Relaxed structures from a DFT study of SiH3 adsorbed on Si-terminated Mo3Si(110) precovered with 17.0 O per nm²

They can include metastable forms and reference structures, such as a clean host or a free molecule. Learned potentials proposed many of the starting structures, and made any amorphous part.

A slab (H3Mo48O23Si25), relaxed in rev-vdW-DF2 with the first 32 atoms held:
99
Lattice="11.9807 0 0 -3.9936 11.2955 0 0 0 25" pbc="T T F"
Si 5.99 0 6
Si 9.984 1.412 6
Si 1.997 2.824 6
Si 5.99 4.236 6
Si -1.997 5.648 6
Si 1.997 7.06 6
Si 5.99 8.472 6
Si -1.997 9.884 6
Mo 0.499 0.706 6.865
Mo 3.494 0.706 6.865
Mo -0.499 3.53 6.865
Mo 8.486 3.53 6.865
Mo 4.493 6.354 6.865
Mo 7.488 6.354 6.865
Mo 0.499 9.178 6.865
Mo 3.494 9.178 6.865
Mo 7.987 0.706 7.729
Mo 5.99 2.118 7.729
Mo 3.994 3.53 7.729
Mo 1.997 4.942 7.729
Mo 0 6.354 7.729
Mo -1.997 7.766 7.729
Mo 7.987 9.178 7.729
Mo 5.99 10.589 7.729
Mo 1.498 2.118 8.594
Mo 10.483 2.118 8.594
Mo 6.489 4.942 8.594
Mo 9.485 4.942 8.594
Mo 2.496 7.766 8.594
Mo 5.491 7.766 8.594
Mo -1.498 10.589 8.594
Mo 1.498 10.589 8.594
Si 7.964 11.259 9.326
Si 4.056 1.376 9.436
Si 7.997 2.849 9.45
Si 0.014 4.301 9.449
Si 4.014 5.6 9.448
Si -0.032 8.5 9.448
Si 4.02 9.921 9.44
Si 7.946 7.049 9.491
Mo 2.517 3.56 10.29
Mo 1.478 6.303 10.335
Mo 9.517 0.633 10.391
Mo 6.616 0.742 10.372
Mo 5.465 3.465 10.4
Mo -1.488 6.382 10.388
Mo -2.598 9.185 10.45
Mo 6.503 9.257 10.44
Mo 0.039 2.166 10.923
Mo 4.032 7.692 10.991
Mo 2.051 0.74 11.052
Mo 10.036 3.545 11.066
Mo 2.077 9.168 11.21
Mo 0.065 10.604 11.258
Mo 8.02 4.892 11.355
Mo 5.892 6.215 11.378
Mo -0.299 7.815 12.026
O -2.879 10.638 12.037
O 10.916 0.714 12.134
Mo 4.339 1.945 12.119
Mo 7.799 2.208 12.091
Mo 3.248 4.959 12.08
Mo 8.288 7.545 12.066
Mo 0.632 4.865 12.185
Mo 7.427 10.016 12.682
Mo 4.968 10.923 12.662
Si 6.358 0.229 12.9
O -0.861 9.593 12.9
O 3.155 10.05 12.916
O 2.555 1.284 13.046
O 9.683 2.813 13.021
Si 1.312 2.365 13.13
Si 5.698 3.834 13.086
O 6.57 7.054 13.143
O 1.403 8.438 13.064
O 4.766 0.13 13.161
O 7.324 3.922 13.196
O 4.988 5.296 13.19
O 8.852 5.825 13.152
Si 2.732 7.449 13.227
Si -1.509 5.934 13.258
Si 5.194 8.018 13.306
O 2.007 3.787 13.45
O 2.032 6.009 13.472
Si 10.649 1.637 13.611
O 7.409 1.101 13.807
O 8.633 8.716 13.774
O 4.895 2.705 13.92
O -0.573 4.803 13.883
O 5.894 9.373 13.893
O -1.114 7.4 14.05
O 0.146 1.925 14.237
Si -1.747 8.983 14.158
O 9.862 0.438 14.322
O 3.926 7.697 14.35
H 1.895 0.152 16.014
Si -1.399 10.141 16.154
H 0.07 10.318 16.314
H -1.976 9.346 17.274

A slab (H3Mo48O23Si25), relaxed in rev-vdW-DF2 with the first 32 atoms held:
99
Lattice="11.9807 0 0 -3.9936 11.2955 0 0 0 25" pbc="T T F"
Si 5.99 0 6
Si 9.984 1.412 6
Si 1.997 2.824 6
Si 5.99 4.236 6
Si -1.997 5.648 6
Si 1.997 7.06 6
Si 5.99 8.472 6
Si -1.997 9.884 6
Mo 0.499 0.706 6.865
Mo 3.494 0.706 6.865
Mo -0.499 3.53 6.865
Mo 8.486 3.53 6.865
Mo 4.493 6.354 6.865
Mo 7.488 6.354 6.865
Mo 0.499 9.178 6.865
Mo 3.494 9.178 6.865
Mo 7.987 0.706 7.729
Mo 5.99 2.118 7.729
Mo 3.994 3.53 7.729
Mo 1.997 4.942 7.729
Mo 0 6.354 7.729
Mo -1.997 7.766 7.729
Mo 7.987 9.178 7.729
Mo 5.99 10.589 7.729
Mo 1.498 2.118 8.594
Mo 10.483 2.118 8.594
Mo 6.489 4.942 8.594
Mo 9.485 4.942 8.594
Mo 2.496 7.766 8.594
Mo 5.491 7.766 8.594
Mo -1.498 10.589 8.594
Mo 1.498 10.589 8.594
Si 7.973 11.258 9.322
Si 4.052 1.371 9.438
Si 7.98 2.841 9.454
Si 0.017 4.3 9.456
Si 4.011 5.608 9.453
Si 7.955 7.037 9.479
Si -0.016 8.507 9.464
Si 4.012 9.922 9.453
Mo 9.502 0.66 10.334
Mo 2.502 3.562 10.288
Mo 1.483 6.318 10.346
Mo 6.603 0.729 10.406
Mo 5.451 3.459 10.399
Mo -1.479 6.377 10.379
Mo -2.575 9.168 10.442
Mo 6.533 9.235 10.401
Mo 0.012 2.142 10.919
Mo 4.033 7.741 11.015
Mo 2.039 0.743 11.052
Mo 10.031 3.534 11.063
Mo 8.005 4.874 11.308
Mo 5.892 6.22 11.349
Mo 2.115 9.229 11.297
Mo 0.067 10.606 11.268
Mo -0.289 7.808 12.032
O -2.864 10.618 12.031
O 10.864 0.618 12.107
Mo 4.282 1.966 12.111
Mo 7.763 2.195 12.13
Mo 3.224 4.961 12.079
Mo 8.31 7.516 12.053
Mo 0.612 4.844 12.182
Mo 4.936 10.731 12.445
Mo 7.466 9.948 12.651
O -0.844 9.584 12.919
O 9.651 2.769 12.994
O 4.746 0.169 13.145
Si 6.362 0.315 13.054
O 2.5 1.273 13.051
Si 5.661 3.841 13.085
O 8.875 5.796 13.125
O 6.593 7.021 13.126
O 1.41 8.419 13.102
O 3.108 10.131 13.11
Si 1.22 2.313 13.154
O 7.286 3.961 13.156
O 4.974 5.318 13.159
Si -1.492 5.916 13.267
Si 2.734 7.427 13.252
Si 5.202 7.961 13.312
O 1.917 3.746 13.451
O 2.037 5.982 13.489
Si 10.52 1.518 13.585
O 8.658 8.675 13.771
O 5.919 9.339 13.819
O 7.134 1.43 13.927
O 4.76 2.775 13.903
O -0.579 4.765 13.889
O -1.094 7.376 14.063
O 9.586 0.384 14.202
O 0.027 1.801 14.216
Si -1.728 8.958 14.17
O 3.943 7.664 14.368
H 1.846 0.098 16.047
Si -1.411 10.106 16.176
H 0.052 10.325 16.339
H -1.966 9.285 17.288

A slab (Mo48O23Si24), relaxed in rev-vdW-DF2 with the first 32 atoms held:
95
Lattice="11.9807 0 0 -3.9936 11.2955 0 0 0 25" pbc="T T F"
Si 5.99 0 6
Si 9.984 1.412 6
Si 1.997 2.824 6
Si 5.99 4.236 6
Si -1.997 5.648 6
Si 1.997 7.06 6
Si 5.99 8.472 6
Si -1.997 9.884 6
Mo 0.499 0.706 6.865
Mo 3.494 0.706 6.865
Mo -0.499 3.53 6.865
Mo 8.486 3.53 6.865
Mo 4.493 6.354 6.865
Mo 7.488 6.354 6.865
Mo 0.499 9.178 6.865
Mo 3.494 9.178 6.865
Mo 7.987 0.706 7.729
Mo 5.99 2.118 7.729
Mo 3.994 3.53 7.729
Mo 1.997 4.942 7.729
Mo 0 6.354 7.729
Mo -1.997 7.766 7.729
Mo 7.987 9.178 7.729
Mo 5.99 10.589 7.729
Mo 1.498 2.118 8.594
Mo 10.483 2.118 8.594
Mo 6.489 4.942 8.594
Mo 9.485 4.942 8.594
Mo 2.496 7.766 8.594
Mo 5.491 7.766 8.594
Mo -1.498 10.589 8.594
Mo 1.498 10.589 8.594
Si 7.973 11.256 9.321
Si 4.051 1.371 9.436
Si 7.981 2.839 9.451
Si 0.016 4.301 9.46
Si 4.009 5.608 9.453
Si 7.951 7.036 9.477
Si -0.012 8.504 9.461
Si 4.012 9.921 9.456
Mo 9.503 0.657 10.336
Mo 2.503 3.562 10.287
Mo 1.479 6.32 10.348
Mo 6.602 0.727 10.407
Mo 5.45 3.458 10.396
Mo -1.481 6.378 10.384
Mo -2.572 9.161 10.436
Mo 6.536 9.234 10.399
Mo 0.01 2.137 10.918
Mo 2.038 0.747 11.047
Mo 4.038 7.742 11.015
Mo 10.03 3.529 11.065
Mo 8.005 4.864 11.312
Mo 5.889 6.218 11.35
Mo 2.112 9.224 11.301
Mo 0.054 10.589 11.286
Mo 8.317 7.511 12.046
O -2.862 10.625 12.018
O 10.861 0.601 12.11
Mo 4.286 1.966 12.106
Mo 7.754 2.192 12.129
Mo 3.219 4.962 12.078
Mo -0.312 7.823 12.051
Mo 0.601 4.821 12.172
Mo 4.937 10.716 12.438
Mo 7.499 9.929 12.662
O -0.84 9.577 12.866
O 2.505 1.273 13.036
O 9.648 2.756 12.99
O 4.741 0.175 13.146
Si 6.357 0.306 13.06
Si 5.662 3.845 13.083
O 8.881 5.788 13.109
O 6.597 7.011 13.122
O 1.409 8.421 13.103
O 3.108 10.126 13.11
Si 1.219 2.304 13.163
O 7.288 3.958 13.157
O 4.971 5.319 13.158
Si -1.489 5.915 13.293
Si 2.73 7.427 13.26
Si 5.212 7.956 13.319
O 1.913 3.74 13.448
O 2.031 5.981 13.48
Si 10.513 1.503 13.584
O 8.691 8.647 13.702
O 5.937 9.333 13.816
O 7.13 1.429 13.92
O 4.759 2.777 13.894
O -0.582 4.74 13.876
O -1.071 7.381 14
O 9.565 0.374 14.191
O 0.021 1.786 14.212
Si -1.698 9.062 14.35
O 3.947 7.662 14.366
